Crystal & Space group & Case & lab value & Method & Remark & Result \\
\hline
cubic BaFeO$_{3}$ & - & substitutional antimony impurity at the iron site, substituted fraction x = 1/7 & - & r2SCAN & - & lattice constant a 3.982 Å; mean distance from the doped site to its 6 nearest neighbours 2.001 Å; change in volume per atom 3.276 % \\
stannite Cu2HgSiTe4 & I-42m & Cl substituting for Te, 1 in 16 & - & r2SCAN & - & lattice constant a 6.130 Å; lattice constant c 11.93 Å; mean distance from the doped site to its 4 nearest neighbours 2.706 Å; change in volume per atom -0.021 % \\
Ti3GaC & C2/m & - & - & r2SCAN & - & lattice constant a 10.64 Å; lattice constant b 3.113 Å; lattice constant c 8.849 Å; density 5.270 g/cm³; mean distance to the nearest neighbour 2.176 Å; β of the conventional cell 104.4 ° \\
Mn2Ga2Si & - & (0001) film, about 10 Å thick (on the ordered crystal's own axes) & - & PBEsol & - & lattice constant a 3.996 Å; mean distance to the nearest neighbour 2.426 Å; height between the outermost atoms 8.821 Å \\
Pt4SSe4Te3 & Cm & - & - & r2SCAN+rVV10 & - & lattice constant a 22.54 Å; lattice constant b 3.824 Å; lattice constant c 6.588 Å \\
monoclinic ordered InP$_{0.6}$As$_{0.4}$ & C2, monoclinic & substitutional gallium impurity at the indium site (site 3 of 3), substituted fraction x = 1/20 & - & r2SCAN & - & lattice constant a 13.32 Å; lattice constant b 5.964 Å; lattice constant c 9.425 Å; mean distance from the doped site to its 4 nearest neighbours 2.424 Å; change in volume per atom -1.169 % \\
cubic CrGa$_{4}$ intermetallic & Im-3m, cubic & - & a = 5.64 Å (PtHg4 type) & r2SCAN & - & lattice constant a 5.600 Å \\
Be2SnGeP4 & I-4 & Si substituting for Ge, 1 in 4 & - & HSE06 & - & lattice constant a 5.270 Å; lattice constant c 10.59 Å; mean distance from the doped site to its 4 nearest neighbours 2.274 Å; change in volume per atom -0.602 % \\
cubic barium magnesium iridium oxide Ba$_{2}$MgIrO$_{6}$ & Fm-3m, cubic & substitutional lithium impurity at the magnesium site, substituted fraction x = 1/4 & - & PBEsol & not the ground state; doubtful & lattice constant a 8.051 Å; mean distance from the doped site to its 6 nearest neighbours 2.120 Å; change in volume per atom -0.060 % \\
Ti6MoFe & I4/mmm & Nb substituting for Mo, 1 in 4 & - & r2SCAN & - & lattice constant a 4.379 Å; lattice constant c 13.24 Å; mean distance from the doped site to its 8 nearest neighbours 2.664 Å; change in volume per atom 0.545 % \\
Sc2SbTe & P4/mmm & P substituting for Te, 1 in 8 & - & r2SCAN & - & lattice constant a 4.140 Å; lattice constant c 5.851 Å; mean distance from the doped site to its 6 nearest neighbours 2.631 Å; change in volume per atom -1.322 % \\
tetragonal zirconium selenide Zr$_{3}$Se$_{2}$ & I4/mmm, tetragonal & - & - & r2SCAN & - & lattice constant a 3.627 Å; lattice constant c 17.00 Å; density 6.409 g/cm³; mean distance to the nearest neighbour 2.764 Å; shortest distance between two atoms 2.744 Å \\
PdNb2S6 & C2/m & - & - & r2SCAN+D3(BJ) & - & lattice constant a 11.81 Å; lattice constant b 3.274 Å; lattice constant c 9.942 Å \\
monoclinic Ga$_{5}$AlNP$_{5}$ & Pm, monoclinic & - & - & r2SCAN & - & lattice constant a 5.261 Å; lattice constant b 3.752 Å; lattice constant c 11.32 Å \\
hexagonal caesium tetrafluoroaluminate & P-62m, hexagonal & substitutional mercury impurity at the aluminum site, substituted fraction x = 1/6 & - & r2SCAN & - & lattice constant a 9.591 Å; lattice constant c 3.793 Å; mean distance from the doped site to its 6 nearest neighbours 2.157 Å; change in volume per atom 4.524 % \\
MgZrPd & P31m & - & - & r2SCAN & - & lattice constant a 7.395 Å; lattice constant c 3.606 Å \\
tetragonal InTe & I4/mcm & I substituting for Te, 1 in 16 & - & r2SCAN & - & lattice constant a 8.634 Å; lattice constant c 7.217 Å; mean distance from the doped site to its 2 nearest neighbours 2.987 Å; change in volume per atom 1.227 % \\
Pb5STe4 & R-3m & - & - & HSE06 & - & lattice constant a 4.528 Å; lattice constant c 55.47 Å; density 7.984 g/cm³; mean distance to the nearest neighbour 3.182 Å; shortest distance between two atoms 3.046 Å \\
orthorhombic Bi$_{2}$SbTe$_{4}$ & Imma, orthorhombic & - & - & r2SCAN & doubtful: the k-mesh, or the interpolation on it, may be too coarse & lattice constant a 8.868 Å; lattice constant b 12.41 Å; lattice constant c 9.016 Å \\
trigonal Ga$_{3}$Al$_{3}$AsSb$_{5}$ & P3m1, trigonal & - & - & r2SCAN & - & lattice constant a 4.298 Å; lattice constant c 21.06 Å \\
tetragonal Sr$_{2}$Rh$_{4}$AgSn$_{3}$ intermetallic & P-4m2, tetragonal & - & - & r2SCAN & - & lattice constant a 4.466 Å; lattice constant c 10.92 Å \\
tetragonal RhNi$_{2}$Al$_{3}$ intermetallic & P4/mmm, tetragonal & - & - & r2SCAN & - & lattice constant a 2.904 Å; lattice constant c 8.727 Å; density 6.797 g/cm³; mean distance to the nearest neighbour 2.503 Å; shortest distance between two atoms 2.490 Å \\
hcp Cu & P63/mmc & - & Cu (Fm-3m): density 8940 kg/m³ (annealed) & r2SCAN & - & lattice constant a 2.534 Å; lattice constant c 4.135 Å; density 9.179 g/cm³; mean distance to the nearest neighbour 2.533 Å; mean distance from Cu to its 12 nearest neighbours 2.533 Å \\
trigonal tin platinum sulfide SnPtS$_{4}$ & P3m1, trigonal & substitutional phosphorus impurity at the sulfur site (site 2 of 4), substituted fraction x = 1/16 & - & rev-vdW-DF2 & - & lattice constant a 3.639 Å; lattice constant c 10.86 Å; mean distance from the doped site to its 3 nearest neighbours 2.370 Å; change in volume per atom -1.506 % \\
A-lanthanum sesquioxide & - & substitutional titanium impurity at the lanthanum site, substituted fraction x = 1/18 & - & r2SCAN & - & lattice constant a 3.914 Å; lattice constant c 6.166 Å; mean distance from the doped site to its 7 nearest neighbours 2.542 Å; change in volume per atom -0.469 % \\
monoclinic yttrium indium gallium nitride YInGa$_{4}$N$_{6}$ & Cm, monoclinic & - & - & PBEsol & - & lattice constant a 5.797 Å; lattice constant b 10.07 Å; lattice constant c 5.283 Å; β of the conventional cell 90.08 ° \\
trigonal Mg$_{3}$Y$_{3}$PdCuGa & P3, trigonal & - & - & r2SCAN & - & lattice constant a 7.469 Å; lattice constant c 4.072 Å \\
B8 magnesium telluride & - & substitutional silicon impurity at the magnesium site, 6.25% Si doping & - & HSE06 & - & lattice constant a 4.189 Å; lattice constant c 6.849 Å; mean distance from the doped site to its 6 nearest neighbours 2.935 Å; change in volume per atom -0.226 % \\
Rb2CaBr4 & C2/m & - & - & HSE06 & - & lattice constant a 14.34 Å; lattice constant b 4.404 Å; lattice constant c 9.197 Å; density 3.424 g/cm³; mean distance to the nearest neighbour 3.075 Å; β of the conventional cell 117.6 ° \\
AuCu6Sn5 & P-6m2 & - & - & r2SCAN & - & lattice constant a 4.092 Å; lattice constant c 15.06 Å \\
Sr3CaS4 & Cmmm & - & - & HSE06 & - & lattice constant a 8.423 Å; lattice constant b 11.91 Å; lattice constant c 4.211 Å \\
rhombohedral LaGaO3 & R-3c & Sn substituting for Ga, 1 in 8 & - & r2SCAN & - & lattice constant a 5.594 Å; lattice constant c 13.50 Å; mean distance from the doped site to its 6 nearest neighbours 2.106 Å; change in volume per atom 3.444 % \\